Simulation summary

At the r2SCAN shifted to the HSE06 gap level, AgMgF3 [R-3c] shows a refractive index at long wavelengths of 1.57, an electronic permittivity of 2.46, a refractive index at 589 nm of 1.58, a birefringence at long wavelengths of 0.003, a birefringence at 589 nm of 0.003 and a Abbe number of 65. According to r²SCAN, monoclinic Cu1 Li3 O12 V4 [C2, monoclinic] has a volume of 12.9 Å³/atom.